- BaGaHSn in P3m1, no. 156, (11-20) facet, 9.0 Å film: r2SCAN separation of the film's two opposite outermost atomic planes 9.024 Å, smallest interatomic separation 1.623 Å
- H6IrLiRb2 in P-3m1, no. 164, (11-20) facet, 11.8 Å film: HSE06 separation of the film's two opposite outermost atomic planes 10.97 Å, smallest interatomic separation 1.657 Å
- Na2ZnPH in P21/m, (010) surface, 9.9 Å film: HSE06 separation of the film's two opposite outermost atomic planes 8.457 Å, smallest interatomic separation 1.678 Å
- CaH4KRb in I4mm, no. 107, (100) facet, 11.0 Å film: HSE06 separation of the film's two opposite outermost atomic planes 9.094 Å, smallest interatomic separation 2.186 Å